DFT results

## Zn6Ni11Th2 (space group R-3m, No. 166), (10-11) facet, nonmagnetic calculation
r2SCAN meta-GGA results
work function φ: 3.94 eV

## Ti6N7 (space group Cm, No. 8), (010) facet
r2SCAN meta-GGA results
work function φ: 3.50 eV

## Mo3Ru (space group Pm-3n), (110) surface
r2SCAN meta-GGA results
work function φ: 4.36 eV

## VTiC (space group R-3m, No. 166), (0001) facet
r2SCAN meta-GGA results
work function φ: 4.68 eV

## GeNb7S16 (space group P-1, No. 2), (010) facet
r2SCAN+rVV10 results
work function φ: 5.86 eV

## Pd2Th3Ge4 (space group C2/m, No. 12), (40-1) facet
r2SCAN meta-GGA results
work function φ: 3.68 eV

## W3Si4As2 (space group I4/mmm, No. 139), (001) facet
r2SCAN+rVV10 results
work function φ: 5.12 eV

## Cu6Ge (space group R-3m, No. 166), (11-20) facet
r2SCAN meta-GGA results
work function φ: 4.86 eV

## OsSiTe (space group P21/c, No. 14), (100) facet
r2SCAN meta-GGA results
work function φ: 5.20 eV

## YB2C (space group Pbam, No. 55), (121) facet
r2SCAN meta-GGA results
work function φ: 3.07 eV

## NiZnAs (space group Pnma), (100) surface, no spin
r2SCAN meta-GGA results
work function φ: 4.28 eV

## NiZn3 (space group Pm-3m), (111) surface, no spin
r2SCAN meta-GGA results
work function φ: 4.73 eV

## Ga2Zr (space group Imma, No. 74), (103) facet
r2SCAN meta-GGA results
work function φ: 4.16 eV

## WZr2HfC4 (space group R-3m, No. 166), (01-18) facet
r2SCAN meta-GGA results
work function φ: 3.54 eV

## D022 vanadium trialuminide (space group I4/mmm, No. 139), (101) facet
r2SCAN+rVV10 results
work function φ: 4.42 eV

## W2TaB2 (space group P4/mbm, No. 127), (201) facet
r2SCAN meta-GGA results
work function φ: 4.59 eV

## Ta6Ni16Ge3Si4 (space group I4/mmm), (110) surface, no spin
r2SCAN meta-GGA results
work function φ: 4.84 eV

## Sn4InNb6Hf4C8 (space group P2/m, No. 10), (001) facet
r2SCAN meta-GGA results
work function φ: 4.36 eV

## Pd2Ta (space group Immm, No. 71), (015) facet
r2SCAN meta-GGA results
work function φ: 4.63 eV

## Al2RhLi (space group Fm-3m, No. 225), (110) facet
r2SCAN+rVV10 results
work function φ: 4.22 eV

## Al3CuSc2 (space group R-3m, No. 166), (20-25) facet
r2SCAN meta-GGA results
work function φ: 3.68 eV

## BiCdPtPd (space group Cmcm, No. 63), (131) facet
r2SCAN meta-GGA results
work function φ: 4.40 eV

## Ga2Fe3Mn4 (space group P-1, No. 2), (01-1) facet
r2SCAN meta-GGA results
work function φ: 3.96 eV

## Hg2Rh4Mg5 (space group R-3m, No. 166), (0001) facet
r2SCAN meta-GGA results
work function φ: 4.12 eV